DFT results

ωB97X-D3(BJ) gives the complex of Rh(CH3)2F4 with Al(CH3)2F formed when Rh(CH3)F5 and Al(CH3)3 exchange ligands in the gas phase (quartet) a F–Al bond length for the shorter additional bond between the two reactants of 1.80 Å, a bond order (Mayer) of the shorter extra fluorine–aluminum bond joining the two reactants of 0.62, a d(F–Al) of the longer extra bond linking the two reactants of 1.82 Å, a F-Al Mayer bond index for the longer of the additional bonds between the reactant fragments of 0.60, a net Hirshfeld charge on the first reactant moiety of -0.46 e and a spin density summed over the first reactant's atoms of 1.88.